monoclinic C3 Ti2 Zr2 in C2/m, monoclinic, (001) facet, 10.5 Å film / DFT-PBEsol / density of states within about 0.2 eV of the Fermi level 0.683 states/eV per atom
monoclinic Au6 Hf2 Ru1 in C2/m, monoclinic, (100) facet, 12.0 Å film / HSE12s / density of states within about 0.2 eV of the Fermi level 0.373 states/eV per atom
hexagonal In1 Pd2 Ti1 in P6$_3$/mmc, hexagonal / DFT-PBEsol / density of states within about 0.2 eV of the Fermi level 0.395 states/eV per atom
tetragonal Hf2 Sb1 in I4/mmm, tetragonal, (001) facet, 14.2 Å film / HLE17 / density of states within about 0.2 eV of the Fermi level 1.219 states/eV per atom
AlB2-type ZrB2 in P6/mmm, (10-11) surface, 8.6 Å film / optB88-vdW / density of states within about 0.2 eV of the Fermi level 0.246 states/eV per atom
rhombohedral Nb1 S2 in R-3m, rhombohedral, nanosheet, 4 layers / DFT (LDA) / density of states within about 0.2 eV of the Fermi level 0.630 states/eV per atom
rhombohedral Au1 Pt2 Sr4 in R-3m, rhombohedral, (10-11) facet, 8.8 Å film / DFT-PBEsol / density of states within about 0.2 eV of the Fermi level 0.716 states/eV per atom
tetragonal Ni4 P2 Ta1 in P4$_2$/mnm, tetragonal, (001) facet, 3.5 Å film / DFT-PBEsol / density of states within about 0.2 eV of the Fermi level 0.839 states/eV per atom
Heusler TiCo$_2$Sn, (110) facet, 8.5 Å film / DFT-PBEsol / density of states within about 0.2 eV of the Fermi level 0.789 states/eV per atom / spin polarisation near the Fermi level 4.38 % / largest spin moment on one atom 0.655 μB
tetragonal Cu1 Ni4 in I4/m, tetragonal, (110) facet, 3.9 Å film / HSE12s (remark: doubtful: the cells may be in different spin or electronic states, so their differences needn't come from the stated change) / density of states within about 0.2 eV of the Fermi level 0.259 states/eV per atom / spin polarisation near the Fermi level -17.11 % / largest spin moment on one atom 1.037 μB
tetragonal Ca2 Mg1 Rh2 in P4/mbm, tetragonal, (100) facet, 6.9 Å film / DFT (LDA) / density of states within about 0.2 eV of the Fermi level 0.528 states/eV per atom
MnPdS2 in R-3m, (11-20) surface, 4.7 Å film / vdW-DF2 / density of states within about 0.2 eV of the Fermi level 0.612 states/eV per atom / spin polarisation near the Fermi level 11.07 % / largest spin moment on one atom 3.771 μB
Cu1 Pd3, film, in (0001) orientation,, about 9 Å thick, with Au for the outermost Cu / SOGGA / density of states within about 0.2 eV of the Fermi level 1.275 states/eV per atom
orthorhombic Mo6 Nb1 Ta1 Ti1 in Fmm2, orthorhombic / optB88-vdW / density of states within about 0.2 eV of the Fermi level 0.662 states/eV per atom
hexagonal Ga1 Hf6 P2 in P-62m, hexagonal, (10-10) facet, 18.5 Å film / DFT-PBEsol / density of states within about 0.2 eV of the Fermi level 0.654 states/eV per atom
hexagonal Pt2 Sc1 Zn1 in P6$_3$/mmc, hexagonal, (10-10) facet, 11.1 Å film / hybrid DFT (HSE06) / density of states within about 0.2 eV of the Fermi level 0.394 states/eV per atom
V7Rh in I4/mmm, (100) surface, 10.4 Å film / r2SCAN+SOC / density of states within about 0.2 eV of the Fermi level 0.943 states/eV per atom
SrPdAuAs2, (100) film, about 9 Å thick (on the ordered crystal's own axes) / SCAN+rVV10 / density of states within about 0.2 eV of the Fermi level 0.371 states/eV per atom
orthorhombic Ag1 Cu9 in Pmmm, orthorhombic, (110) facet, 8.3 Å film / r2SCAN+rVV10 (remark: doubtful) / density of states within about 0.2 eV of the Fermi level 0.363 states/eV per atom
D022-TiNi$_3$ / AM05 / density of states within about 0.2 eV of the Fermi level 0.838 states/eV per atom / mean Fermi velocity 2.078 10⁵ m/s
tetragonal Al1 Cr2 Mn3 in P4/mmm, tetragonal / DFT (r2SCAN) / density of states within about 0.2 eV of the Fermi level 0.492 states/eV per atom / shear modulus (Hill average) 150.5 GPa / Young's modulus (Hill average) 376.4 GPa / elastic constant C11 485.5 GPa / elastic constant C12 144.6 GPa / elastic constant C13 141.4 GPa
hexagonal B6 Hf1 Sc2 in P6/mmm, hexagonal / hybrid DFT (HSE06) / density of states within about 0.2 eV of the Fermi level 0.200 states/eV per atom
hexagonal Co2 Cu3 Ti3 in P-62m, hexagonal, (10-10) facet, 16.8 Å film / hybrid DFT (HSE06) / density of states within about 0.2 eV of the Fermi level 0.375 states/eV per atom
tetragonal Ba1 Fe1 Si3 in I4mm, tetragonal, (100) facet, 6.4 Å film / hybrid DFT (HSE06) / density of states within about 0.2 eV of the Fermi level 0.228 states/eV per atom / spin polarisation near the Fermi level 42.59 % / largest spin moment on one atom 2.832 μB